Simulation summary

crystal & symmetry & theory & remark & formation energy per atom [eV per atom] \\
\hline
Ba2Ga2O5 & C2/m & r2SCAN & - & -2.45 \\
orthorhombic ScCo2B2 (scandium cobalt boride) & Fddd & HSE06 & doubtful: it includes the strain energy of another functional's geometry & -0.28 \\